Q: What does HSE06 give for zincblende CdO?
A: The calculated minimum direct band gap is 0.998 eV.
Measurements on CdO (rock salt, Fm-3m) find a smallest direct gap of 2.3 eV.